Calculated properties

Cu (Fm-3m), solute Co on the (111) surface, unreconstructed, with the A step (close-packed, with a square microfacet), on the vicinal (557) surface with terraces 12.4 Å wide, one Co per 7.6 Å of step, with Co as an adatom on the terrace, in an fcc hollow by DFT-PBEsol => Δz above the unrelaxed top layer of the terrace 1.72 Å, d_min(Co-Cu) 2.31 Å
TiN (Fm-3m), atomic hydrogen adsorbed on the (100) surface, unreconstructed, with the step along [010], on the vicinal (501) surface with terraces 10.5 Å wide, one H per 8.4 Å of step, with H in the terrace's middle, bonded to 1 Ti of the terrace by DFT-PBEsol => Δz above the unrelaxed top layer of the terrace 1.82 Å, d_min(H-Ti) 1.77 Å